{"compound": "F adatom on Os(0001)", "method": "r2SCAN+rVV10", "distance to the closest Os atom at the energetically most favorable site [Å]": 1.93, "perpendicular height over the clean surface's highest atom, in the most favorable site [Å]": 1.98, "Bader charge at the lowest-energy site [e]": -0.62, "absolute Hirshfeld spin moment of the adatom at its most stable site [Bohr magnetons]": 0.00}